Computed values

compound & space group & system & method & remark & result \\
\hline
tetragonal BeNaAgSiSe$_{4}$ & I$\bar{4}$, no. 82 & ε_[110] = -0.8%, uniaxial & PBEsol & - & energy relative to the unstrained structure 0.108 meV/atom; uniaxial stress (tension positive) -0.195 GPa \\
PdAl2 & Fm-3m & +3.6% biaxial strain in the (001) plane & PET-MAD-S 1.6 (machine-learned potential) & without LO-TO splitting & highest phonon wavenumber at q = 0 (without LO–TO splitting) 304 cm⁻¹ \\
monoclinic ordered Y$_{2}$Co$_{2}$In$_{0.5}$Ga$_{0.5}$ & C2/m, no. 12 & - & LDA & doubtful: it includes the strain energy of another functional's geometry & E$_{f}$ -0.37 eV/atom \\
Zr6Ga2Al & P-62m & - & r²SCAN-L & - & E$_{f}$ -0.40 eV/atom \\
orthorhombic Nb$_{3}$Al$_{5}$ & Fmm2, no. 42 & - & r2SCAN & doubtful & e-ph coupling constant 1.344; mean free path l$_{e}$ of conduction electrons at 300 K 1.414 nm \\
cubic Sc$_{2}$ZnIn & Fm$\bar{3}$m, no. 225 & - & AM05 & - & E$_{f}$ -0.42 eV/atom \\
rhombohedral BaMgCu$_{2}$ & R$\bar{3}$m, no. 166 & - & SOGGA & without LO-TO splitting & highest phonon wavenumber at q = 0 (without LO–TO splitting) 292 cm⁻¹ \\
trigonal YGa$_{4}$BN$_{6}$ & P3m1, no. 156 & - & HSE06 & doubtful: it includes the strain energy of another functional's geometry & E$_{f}$ -0.48 eV/atom \\
rhombohedral Hg$_{7}$Se$_{5}$Te$_{2}$ & R$\bar{3}$m, no. 166 & - & PBEsol & doubtful & D(E) averaged from about 0.4 eV below to about 0.4 eV above E$_{F}$ 0.414 states/eV per atom \\
monoclinic ordered PbS$_{0.25}$Se$_{0.5}$Te$_{0.25}$ & P2/m, no. 10 & - & HSE06 & - & calculated E$_{g}$ (direct) 0.658 eV \\
tetragonal AgAl$_{3}$As$_{2}$Te$_{2}$ & P$\bar{4}$m2, no. 115 & - & PBEsol & - & C$_{33}$ 85.20 GPa; C$_{44}$ 27.95 GPa; Voigt-Reuss-Hill Poisson ratio ν$_{VRH}$ 0.323; v$_{L}$ (polycrystal) 4.433 km/s; shear sound speed (polycrystalline) 2.267 km/s; Debye temperature from elastic constants 254.3 K \\
tetragonal In$_{2}$BiAs & I$\bar{4}$2d, no. 122 & - & WC & - & calculated energy band gap 0.00 eV \\
cubic Zr$_{3}$Pt & Pm$\bar{3}$n, no. 223 & fixed Ti$_{3}$Pt cell & r2SCAN & - & average nearest-neighbour interatomic distance 2.585 Å; average of the 14 shortest interatomic distances from the Zr site 2.918 Å \\
rhombohedral Y$_{3}$GaAlN$_{5}$ & R3m, no. 160 & fixed In$_{3}$GaAlN$_{5}$ cell & PBEsol & - & wavenumber of the lowest-lying optical phonon at the Brillouin zone centre (negative if imaginary) -51.21 cm⁻¹ \\
tetragonal Cs$_{2}$CaH$_{2}$F$_{2}$ & I4/mmm, no. 139 & - & PBE0+SOC & - & volume per atom 22.9 Å3/atom \\
tetragonal LiAgAl$_{2}$Te$_{4}$ & I$\bar{4}$, no. 82 & - & PBE0 & - & calculated E$_{g}$ (direct) 3.325 eV \\
Mg2Sb2SeS3I2 & Cm & - & vdW-DF & - & E$_{f}$ -0.96 eV/atom \\
rhombohedral ordered Mg$_{0.25}$Hg$_{0.75}$Se$_{0.25}$Te$_{0.75}$ & R3m, no. 160 & -0.8% isotropic strain within the (0001) plane & PBEsol & - & volume per atom 32.5 Å3/atom \\
Sn5S2Te3 & Cm & +2% biaxial strain in the (001) plane, other dimensions held & r2SCAN & - & wavenumber of the lowest-lying optical phonon at the Brillouin zone centre (negative if imaginary) 30.64 cm⁻¹ \\
rhombohedral SrAu$_{2}$Al & R$\bar{3}$m, no. 166 & - & optB88-vdW & - & volume per atom 23.9 Å3/atom \\
monoclinic YAgSe$_{2}$ & C2, no. 5 & fixed YAgS$_{2}$ cell & HSE06 & - & calculated E$_{g}$ (direct) 2.814 eV \\
cubic MgY$_{3}$N & Pm$\bar{3}$m, no. 221 & +3% isotropic strain within the (001) plane & WC & - & wavenumber of the lowest-lying optical phonon at the Brillouin zone centre (negative if imaginary) 119.2 cm⁻¹ \\
monoclinic PbCdSn$_{2}$Se$_{4}$ & P2/m, no. 10 & - & r2SCAN & - & lattice parameter along the a axis 7.304 Å; lattice constant b 4.235 Å; cell length c 7.347 Å; calculated density 6.766 g cm⁻³; average nearest-neighbour interatomic distance 2.959 Å; β (conventional cell) 109.5 ° \\
Hg3SeTe2 & I-4m2 & -1.5% uniaxial strain along [100] & PBEsol & - & volume per atom 32.4 Å3/atom \\